Computed values

Crystal, Symmetry, Case, Functional, Result, experimental value
CuCr2S4 (copper thiochromite), Pbam, -, PBE, net magnetic moment 0.73 μB/atom, "CuCr2S4 (spinel, Fd-3m): saturation moment per atom = 0.71 μB"
Na2LiFe2O5, P1, -, r²SCAN, formation energy -1.70 eV/atom, -
Cu(OH)F (copper hydroxyfluoride), P2_1/c, -, r²SCAN, largest atomic moment 0.70 μB; magnetisation 0.00 T; lead of parallel spins over the best other order -15 meV per magnetic atom, -
TaO2I, Cmcm, -, r2SCAN+rVV10, shear modulus 41 GPa; Young's modulus 102 GPa, -
KCN (potassium cyanide), Pmmn, -, PBE, formation energy -0.27 eV/atom, "KCN (Fm-3m): formation enthalpy = -26.9 kcal/mol, or -0.3888 eV/atom (298 K)"
PtGaAl, I4/mmm, -, r²SCAN, density 9.31 g/cm³; cohesive energy 4.73 eV/atom; states at Fermi level 0.33 per eV per atom, -
Sc6Mg2H11, P3m1, no spin, r²SCAN, density 2.61 g/cm³; cohesive energy 3.43 eV/atom; states at Fermi level 0.28 per eV per atom, -
EuCN2 (europium carbodiimide), Pnma, -, r²SCAN, bulk modulus 57 GPa, -
RbPd2Te2, I4/mmm, -, r2SCAN+rVV10, formation energy -0.56 eV/atom, -
Cs2LiCoCl6, Pnnm, -, r2SCAN+rVV10, density 3.55 g/cm³; energy above competing phases -24 meV/atom; cohesive energy 3.42 eV/atom, -
Cs2PtAs2, Cmcm, -, PBE, volume 35.6 Å³/atom, -
KLi4BaSb3, P4/mmm, -, HSE06, calculated least direct gap 0.70 eV, -
Sr2OTe, P4/nmm, -, HSE06, net magnetic moment 0.00 μB/atom, -
LiNi2AlO4, I4/mmm, -, r2SCAN+U, net magnetic moment 0.00 μB/atom, -
double perovskite La2NiIrO6, -, -, r²SCAN, largest atomic moment 1.62 μB; magnetisation 0.28 T; size of the spin polarisation at Fermi level 98 %; lead of parallel spins over the best other order 8 meV per magnetic atom, -
Mg3(BO3)I3, P-1, -, PBE, volume 30.2 Å³/atom, -
YMn3B2, P6/mmm, -, r²SCAN, volume 12.3 Å³/atom, -
anti-CdCl2-type cesium oxide, -, -, r2SCAN+rVV10, density 4.89 g/cm³; energy above competing phases -151 meV/atom; cohesive energy 2.66 eV/atom, "density = 4.65 g/cm³, cohesive energy = 173 kcal/mol (atomization energy per formula unit)"
KClO4 (potassium perchlorate), P6_222, -, r²SCAN, calculated least direct gap 6.54 eV, KClO4 (Pnma): band gap = 6.0 eV (approximate value)
Li2CuP, P6_3/mmc, -, r2SCAN+rVV10, density 3.40 g/cm³; energy above competing phases -47 meV/atom; cohesive energy 3.35 eV/atom; states at Fermi level 0.09 per eV per atom, -
YRh2Pb, Fm-3m, -, r²SCAN, net magnetic moment 0.21 μB/atom, -
TlAgOF2, Pnma, -, r²SCAN, density 8.19 g/cm³; cohesive energy 3.18 eV/atom, -
CaPtSn2O6, Cmmm, -, HSE06, volume 12.6 Å³/atom, -
GdBi2O4Cl, P4/mmm, -, r2SCAN+rVV10, net magnetic moment 0.00 μB/atom, -